DFT results

Within r2SCAN+D3(BJ), trigonal Al2InSi3C3N3 in P31m, #157 (remark: doubtful: it includes the strain energy of another functional's geometry) is found to have an energy of mixing from AlSiCN and InSiCN in the P3m1 structure of -14.89 meV/atom.